Calculated properties

Calculations on 1T-PtSe$_2$ with HSEsol yield a calculated band gap of 0.00 eV. Measurements on PtSe2 (1T, P-3m1) find a band gap of 0.62 eV (film, bilayer, scanning tunneling spectroscopy). With r²SCAN, we obtain for VMoN2 (P-3m1) (+1% uniaxial strain along [0001]) a calculated band gap of 0.00 eV.